Computed values

Crystal & Symmetry & System & Theory & Remark & Result \\
\hline
Ti₄Co₇Ge₃Si₃ & R3m, rhombohedral & -1% biaxial strain in the (0001) plane & r2SCAN meta-GGA & - & energy relative to the unstrained cell 3.506 meV/atom; mean in-plane stress, positive in tension -4.425 GPa \\
barium titanate & C222₁, orthorhombic & +2.4% biaxial strain in the (001) plane & rigid-ion Morse (force field) & doubtful & energy relative to the unstrained cell 14.23 meV/atom; mean in-plane stress, positive in tension 6.824 GPa \\
6H-silicon carbide & P6₃mc, hexagonal & +3% biaxial strain in the (0001) plane & MEAM (force field) & - & energy relative to the unstrained cell 32.22 meV/atom; mean in-plane stress, positive in tension 15.81 GPa \\
MgScAlO4 & R3m & +1.6% uniaxial strain along [11-20], other dimensions held & rigid-ion Morse (force field) & - & energy relative to the unstrained cell 2.333 meV/atom; uniaxial stress, positive in tension 4.243 GPa \\
SrSbP & P4/nmm & +1.6% biaxial strain in the (001) plane & PET-MAD-S 1.6 (machine-learned potential) & - & energy relative to the unstrained cell 5.647 meV/atom; mean in-plane stress, positive in tension 1.897 GPa \\
ordered Sc₀.₅In₀.₅N & P3m1, trigonal & -3% biaxial strain in the (0001) plane & revPBE+D3(BJ)-ATM & - & energy relative to the unstrained cell 18.75 meV/atom; mean in-plane stress, positive in tension -7.005 GPa \\
PbFI & - & atomically thin sheet, +0.75% biaxial strain in its plane & vdW-DF-cx & - & energy relative to the unstrained cell 0.649 meV/atom; mean in-plane stress, positive in tension 0.442 N/m \\
Ta₃CN₂ & Amm2, orthorhombic & +0.5% biaxial strain in the (010) plane & PET-OMAD-S (machine-learned potential) & - & energy relative to the unstrained cell 0.956 meV/atom; mean in-plane stress, positive in tension 2.704 GPa \\
TaSnS₄ & - & atomically thin sheet, +3% biaxial strain in its plane & PET-MAD-S 1.6 (machine-learned potential) & - & energy relative to the unstrained cell 16.74 meV/atom; mean in-plane stress, positive in tension 2.329 N/m \\
ordered InP₀.₇₅As₀.₂₅ & Cm, monoclinic & -0.5% biaxial strain in the (010) plane & GFN1-xTB (tight binding) & - & energy relative to the unstrained cell 0.433 meV/atom; mean in-plane stress, positive in tension -0.512 GPa \\
Te₅Se₇ & P1, triclinic & +1% biaxial strain in the (001) plane & DFT (PBEsol) & - & energy relative to the unstrained cell 0.905 meV/atom; mean in-plane stress, positive in tension 0.644 GPa \\
manganese selenide & R3̄m, rhombohedral & +2% biaxial strain in the (0001) plane, other dimensions held & HSE06 hybrid DFT & doubtful: it includes the strain energy of another functional's geometry & energy relative to the unstrained cell -4.717 meV/atom \\
Pt₇Ni & P2/m, monoclinic & +1% biaxial strain in the (001) plane & MACE-MPA-0 (machine-learned potential) & - & energy relative to the unstrained cell 3.002 meV/atom; mean in-plane stress, positive in tension 3.056 GPa \\
orthorhombic PVO₄ & Cmcm, orthorhombic & -1.2% uniaxial strain along [100] & PET-OMat-S (machine-learned potential) & not the ground state & energy relative to the unstrained cell 1.082 meV/atom; uniaxial stress, positive in tension -2.551 GPa \\
Na3Cl2Br & I4/mmm & +3% biaxial strain in the (110) plane & SevenNet-0 (machine-learned potential) & - & energy relative to the unstrained cell 5.822 meV/atom; mean in-plane stress, positive in tension 1.173 GPa \\
Sc4AlN5 & I4/mmm & -1% uniaxial strain along [100] & DFT (PBE) & - & energy relative to the unstrained cell 1.411 meV/atom; uniaxial stress, positive in tension -3.927 GPa \\
TaNbO₅ & Pm, monoclinic & -1.6% biaxial strain in the (001) plane & PET-OMAD-S (machine-learned potential) & - & energy relative to the unstrained cell 7.784 meV/atom; mean in-plane stress, positive in tension -5.321 GPa \\
SnSi₂ & Imm2, orthorhombic & +1.12% shear strain between [010] and [001] & DFT (PBE) & - & energy relative to the unstrained cell 0.527 meV/atom; shear stress 0.600 GPa \\
CSi₉ & Cm, monoclinic & -3.6% uniaxial strain along [001], other dimensions held & r2SCAN meta-GGA & - & energy relative to the unstrained cell 18.33 meV/atom; uniaxial stress, positive in tension -9.318 GPa \\
wurtzite aluminum antimonide & - & -1.5% uniaxial strain along [0001] & RPBE+D3 & - & energy relative to the unstrained cell 2.357 meV/atom; uniaxial stress, positive in tension -1.599 GPa \\
CoFe & R-3m & -1.5% uniaxial strain along [0001] & MEAM (force field) & - & energy relative to the unstrained cell 4.791 meV/atom; uniaxial stress, positive in tension -0.845 GPa \\
Ni₂Cu₃ & I4/mmm, tetragonal & +1% uniaxial strain along [110] & DFT (PBEsol) & - & energy relative to the unstrained cell 0.357 meV/atom; uniaxial stress, positive in tension 1.127 GPa \\
ordered Hg₀.₃₇₅Zn₀.₆₂₅Se & Pm, monoclinic & +2% biaxial strain in the (001) plane & DFT (PBE) & - & energy relative to the unstrained cell 5.634 meV/atom; mean in-plane stress, positive in tension 1.736 GPa \\
MgLu₄Pd₂Zn & R3̄m, rhombohedral & +1.2% biaxial strain in the (0001) plane & MACE-MPA-0 (machine-learned potential) & - & energy relative to the unstrained cell 2.424 meV/atom; mean in-plane stress, positive in tension 1.462 GPa \\